formula & space group & method & formation energy from the elements [eV atom⁻¹] \\
\hline
TaRuAs & F-43m & PET-OMat-S (machine-learned potential) & -0.36 \\